crystal & case & theory & remark & result \\
\hline
W(110), with half a layer of O in threefold hollows (2×1) & reaction MoF6 → MoF5* + F*, 1.13 nm² cell, gas at 10 Pa & transition-state theory on rev-vdW-DF2//r²SCAN+rVV10 & this method missed its lab check on sticking probabilities; includes a rearrangement of the surface & Arrhenius activation energy of the reaction from the adsorbed state (250 °C) 0.09 eV; log10 of the rate constant of the reaction from the adsorbed state in s⁻¹ (250 °C) 11.9; log10 of the forward rate per site in s⁻¹, ignoring the reverse reaction (250 °C) 4.2 \\
interstitial H₂ molecule in InGaZnO₄ (amorphous, low density, 5.53 g/cm³) & mean over sites beside voids & DD-PBE0 & a learned potential made the glass; not checked against measurements & lowest single-hop barrier (charge 0, H2 moves to another place) 0.60 eV; lowest single-hop barrier (charge 0, from H2 to one H on metal and a hydroxyl) 0.72 eV \\
gaseous AsOI2 & name: diiodooxoarsenic & PBE0-D3(BJ)//ωB97X-D3(BJ) & not checked against measurements & vertical ionization energy 9.25 eV; adiabatic ionization energy (the cation is rearranged) 8.34 eV; adiabatic electron affinity 3.99 eV \\
the gas-phase protolysis Ru(EtCp)(dmpd) + HCl → Ru(dmpd)Cl + EtCpH & EtCpH: 1-ethylcyclopentadiene, dmpd: 2,4-dimethylpentadienyl & transition-state theory with Eckart tunneling on PW6B95-D3(BJ)//ωB97X-D3(BJ) & the same calculation in ωB97M-V missed its lab check on rates & log10 of the rate constant in cm³ molecule⁻¹ s⁻¹ (100 °C, high-pressure limit) -28.9; log10 of the rate constant in cm³ molecule⁻¹ s⁻¹ (200 °C, high-pressure limit) -25.7; log10 of the rate constant in cm³ molecule⁻¹ s⁻¹ (300 °C, high-pressure limit) -23.6; log10 of the rate constant in cm³ molecule⁻¹ s⁻¹ (400 °C, high-pressure limit) -22.1 \\